Computed values

Formula & Space group & System & Functional & Remark & Result \\
\hline
BiCu$_{2}$La$_{5}$ & I4/mcm & point defect $\mathrm{Ba_{La}}$ (12-fold site), sublattice concentration 1/20 & r²SCAN & - & substitutional energy 0.36 eV \\
Ir$_{5}$Rh & Amm2 & (1 1 0)-oriented surface, 5.8 Å thick layer & r²SCAN & doubtful: it includes the strain energy of another functional's geometry & surface formation energy 2.64 J m⁻² \\
Mg5Pt6In & Immm & (001) surface, 6.3 Å film & optPBE-vdW & - & surface formation energy 1.51 J m⁻² \\
AgAsGa$_{2}$Se$_{2}$ & I$\bar{4}$m2 & point defect $\mathrm{Zn_{Ga}}$, sublattice concentration 1/10 & r²SCAN & - & substitutional energy 0.46 eV \\